compound; symmetry; system; functional; remark; result
H interstitial in amorphous In-Sn-Zn-O (In:Sn:Zn = 1:1:1); -; 150-atom sample no. 6, Fermi level at the conduction band minimum, against ½H2; hybrid DFT (HSE06); "a learned potential made the glass; the activation energy is too high, to judge by measurements on In-Ga-Zn oxides"; E_form,min + E_mig (long-range), charge +1 0.05 eV
ordered Hf₀.₅Zr₀.₅O₂; Pc; (Si_Hf–Ta_Hf) defect complex, an ordered alloy, in its lowest form at each charge; DFT (r2SCAN); "its two charges lie on unlike sites or axes; not checked against measurements"; "ε(-1/+1) − E_v 4.02 eV; pressure coefficient of ε(+1/-1) − E_V 13 meV/GPa; shift per unit pressure of the (+1/-1) trap depth measured from the conduction band edge, E_C − E_T 0 meV/GPa"
gaseous Pb(OH)4; -; name: tetrahydroxolead; binary-encounter-Bethe (BEB) theory on Hartree-Fock orbitals with an ωB97M-V threshold; "this method missed its lab check; too low, as an outer core shell is left out"; maximum total ionisation cross section by electron impact 9.85 Å²
dissociation of adsorbed C₂H₂ into CHC* and H* on the Ru/Si-terminated (110) surface of CsCl-type RuSi at an extra Si precoverage of 14.4 nm⁻²; -; 0.97 nm² cell; harmonic transition-state theory on rev-vdW-DF2; "this method missed its lab check on clean surfaces' barriers; the surface itself rearranges; an adsorbed state may be short-lived; the barrier may be too high, as the path starts above the reactants' lowest state; the barrier may be too low, as DFT didn't follow the whole path"; "log10 of the forward rate coefficient in s⁻¹ at 200 °C -4.9; log10 of the forward rate coefficient in s⁻¹ at 300 °C -1.7; log10 of the forward rate coefficient in s⁻¹ at 400 °C 0.5"
atomic I adsorbed on Si-terminated MnP-type RhSi(011) (axes b < a < c) precovered with 4.4 PF3 per nm²; -; 1.58 nm² cell; rev-vdW-DF2; -; "total net Bader charge summed over the adsorbate atoms -0.26 e; work function shift upon adsorption -0.01 eV; highest harmonic vibrational frequency of the adsorbate 121 cm-1"
clean (10-10) surface of InN; -; neutral S atom on N's site, 1.61 nm² cell; r2SCAN+rVV10; "this method missed its lab check; may include the trapping of the dopant's carrier"; "ΔE_seg from layer 6 to the surface layer, negative when the atom prefers the surface layer -1.56 eV; segregation energy, 6th atomic layer → 2nd atomic layer (negative = favourable) 0.08 eV; ΔE_seg(L6→L3), negative for favourable segregation -0.46 eV; fourth-layer segregation energy, referenced to the sixth layer, negative if favourable 0.02 eV"
HfAl₂O₅ glass; -; one triplet O2 molecule, at one cell's lowest site, centred 0.75 Å from the nearest atom of the undisturbed glass, closest contact O to Al 2.02 Å; r2SCAN on r2SCAN+rVV10 geometries; "not checked against measurements; a learned potential made the glass; bonds of the glass change; the search can miss sites where the gas takes an electron or reacts; the gas is partly an ion, which semilocal DFT favours; some of the gas's spin passes to the glass"; solution energy E_sol (gas-phase reference, negative = bound) 0.53 eV
Ga-Zn-O in the amorphous phase (Ga:Zn at. ratio 5:1); -; "O atom (neighbours Ga at 1.85 Å (which has 4 O), Ga at 1.87 Å (4 O), Ga at 2.03 Å (4 O); 2.97 Å from the defect) at an O vacancy (charge +2; the missing O was bonded to 3 Ga and 1 Zn; nearest metals Ga at 1.9 Å, Zn at 2.4 Å, Ga at 2.4 Å, Ga at 2.5 Å and Ga at 3.2 Å), 1 eV broadening, energy scale calibrated to ZnO's measured peak"; r2SCAN with a full core hole; "such values missed their lab check; a learned potential made the glass"; "rising-edge energy at 0.25 Mb in the O K-edge absorption spectrum 532.13 eV; intensity-weighted mean energy of the O K-edge absorption (528–548 eV) 539.03 eV; O K-edge XAS peak position (1st of 5 peaks) 533.1 eV; energy of the 2nd of 5 maxima in the oxygen K-edge X-ray absorption spectrum 537.1 eV; O K-edge absorption peak energy (3rd of 5 peaks) 541.0 eV; O K-edge NEXAFS peak position (4th of 5) 542.9 eV"
amorphous In-Zn oxide (In:Zn = 2:1); -; "Zn atom (bonded to 4 O; 2.42 Å from the defect) at two interstitial H from a split H2 (charge 0; as one H on metal and a hydroxyl; the metals nearest to either H are Zn at 1.6 Å, Zn at 2.4 Å, In at 2.5 Å, Zn at 2.6 Å and In at 2.7 Å)"; HSE06 on r2SCAN geometries; "such values missed their lab check; a learned potential made the glass"; C_Q(⁶⁷Zn) -14.0 MHz
In-Ga-O in the amorphous phase (In:Ga at. ratio 2:1); -; "In atom (neighbours O at 2.04, 2.15, 2.25, 2.25 and 2.44 Å; H at 1.77 Å; nearest metal Ga at 3.29 Å; 1.77 Å from the defect) at interstitial H (charge -1; as H on metal; nearest metals In at 1.8 Å, Ga at 2.5 Å, Ga at 2.8 Å, Ga at 2.9 Å and Ga at 3.0 Å)"; DFT (r2SCAN); "such values missed their lab check, which had only other elements; a learned potential made the glass; usually not the lowest form at this charge; includes a lasting rearrangement of the glass"; "¹¹⁵In nuclear quadrupole coupling constant (C_Q) -446 MHz; η (EFG) 0.61"
hydroxylated monoclinic ZrO₂ (-111) facet with 4.5 μ-OH groups per nm²; -; "surface O atom (bonded to H and Zr, and to C of the adsorbate; 0.4 Å above the adsorbate-free surface's top heavy atom) beside intact adsorbed benzaldehyde, coverage 0.75 per nm²"; r2SCAN on r2SCAN+rVV10 geometries; a bond of the surface opens; "atoms-in-molecules (AIM) charge on O in the ground state -1.21 e; atoms-in-molecules (AIM) charge on O with the core vacancy present and its charge counted -0.79 e"
clean Ir(111); -; "band of the in-plane vibration of H bonded to three Ir (the lower in wavenumber of 2 such; one mode per cell) at the reacting site after the step SiHMe3 → SiMe3* + H*, 1.0 nm² cell"; rev-vdW-DF2; "not checked against measurements; the product may have lower forms"; I_IR per cell (E ⊥ surface) 0.0 km/mol
gas-phase ion-pair formation e⁻ + In(NMe2)2 → In(NMe2)⁻ + NMe2⁺ (rearranged) + e⁻; -; -; ωB97M-V//ωB97X-D3(BJ); not checked against measurements; thermochemical reaction threshold ΔE(0 K) 6.22 eV
the reaction SiHCl3* → SiCl3* + H* on Co/Si-terminated CoSi(100) precovered with 0.6 iPr-dad per nm²; -; 1.56 nm² cell, iPr-dad: 1,4-diisopropyl-1,4-diazabutadiene; rev-vdW-DF2; this method missed its lab check on clean surfaces' barriers; "E_a from the adsorbed reactant 0.27 eV; apparent activation barrier, referenced to the gas-phase reactant -1.55 eV"
o-hafnium oxide; Pca2₁; (Si_Hf–Vac_O) defect complex, charge -1, spin 1/2, on the O site with 3 Hf at a mean 2.10 Å, about C1 symmetry, nucleus: Hf with 7 O at 2.07 to 2.26 Å, 3.15 Å from the atom with the most spin; r2SCAN on HSE06 geometries; the electron may be partly the host's own; atomic spin population (Voronoi partitioning) 0.049 electrons
the reaction Rh(CH2CHCHCH2)(Cp)* → Rh(Cp)* + CH2CHCHCH2* on Rh(211) precovered with 11.2 H per nm²; -; 1.78 nm² cell; r2SCAN+rVV10//rev-vdW-DF2; "the same calculation in rev-vdW-DF2 missed its lab check on clean surfaces' barriers; the slab's lower magnetic state isn't used; it binds differently on the clean surface"; transition-state energy relative to that on the clean surface, both referenced to the gas phase 0.89 eV